Calculated properties

monoclinic Sc₈CoCu₂(010) surface (C2/m, #12) by DFT-r2SCAN → specific surface energy 1.34 J m⁻²
monoclinic Ti₃TaN (Pm, #6), spin-orbit: if heavy by Eliashberg theory (on r2SCAN's linear response, with PBEsol's spin-orbit correction) → clean-limit coherence length (r2SCAN, with any SOC correction) 714 nm, product λ⟨ω²⟩ of EPC constant and mean square phonon frequency in r2SCAN, with any SOC correction 295 meV²
ZrNbRh6 (Fm-3m) by DFT-r2SCAN → r2SCAN logarithmically averaged phonon energy ħω_log 19.9 meV, λ⟨ω²⟩ (r2SCAN) 133 meV²
ScTi2O5 (C2/c) by DFT-r2SCAN → volume-normalized absorption cross-section of a small spherical particle in water, averaged over λ = 400–700 nm 2.1 μm² per μm³